First-principles data

formula; symmetry; theory; DOS at EF [per eV per atom]
BaSrPd; P3m1, trigonal; r2SCAN+rVV10; 0.39
Nb3Al2; P4/mbm, tetragonal; r2SCAN meta-GGA; 0.37
Hf2FeAu; P4/mmm, tetragonal; r2SCAN meta-GGA; 0.60
TaFe5Pt6; Cmmm, orthorhombic; r2SCAN meta-GGA; 0.53
Mg3Pt12Cu; P4/mmm; r2SCAN meta-GGA; 0.84
La2Au2Zn15; R-3m; r2SCAN meta-GGA; 0.34
Cu2IrGa; F-43m, cubic; r2SCAN meta-GGA; 0.35
MgZn2Al6; C2/m, monoclinic; r2SCAN meta-GGA; 0.36
Sr2PtAl; Amm2, orthorhombic; r2SCAN meta-GGA; 0.61
ZrTaSb; I4/mmm, tetragonal; r2SCAN meta-GGA; 0.45
SnSb2Te3; P-3m1, trigonal; r2SCAN+rVV10; 0.50
Y4MgS2; Cmcm; r2SCAN+rVV10; 0.62